First-principles data

Formula  Space group  System  Theory  Near-Fermi-level density of states (DOS, window half-width ≈ 0.2 eV) [states/eV per atom]  E(ε) − E(0) [meV/atom]  Direction-averaged in-plane stress σip (positive for tension) [GPa]
LaPd2As2  I4/mmm  +4.5% biaxial strain in the (001) plane  DFT (r2SCAN)  0.324  27.44  4.736